## tetragonal Co2Sr2OSe2F2 (I4/mmm), at 12 GPa
HSE12s results
computed band-gap energy: 0.00 eV

## rhombohedral FeTiO3 (R3c)
r2SCAN meta-GGA results
computed band-gap energy: 0.47 eV

## hexagonal VTa4N5 (P-6m2)
PBEsol+DMFT results
computed band-gap energy: 0.00 eV

## monoclinic AlGa4Ir4B (C2/m)
HSE06 hybrid DFT results
computed band-gap energy: 0.00 eV

## rhombohedral Ga5N4 (R-3m)
vdW-DF3-opt1 results
computed band-gap energy: 0.00 eV

## orthorhombic Cu2YLa (Amm2), on the lattice of LaYPd2
r2SCAN+SOC results
computed band-gap energy: 0.00 eV

## 1T-VS2
HSE06+D3(BJ) results
remark: doubtful
computed band-gap energy: 0.30 eV

## tetragonal TaHfBa2O6 (P4/mmm)
r2SCAN meta-GGA results
computed band-gap energy: 0.00 eV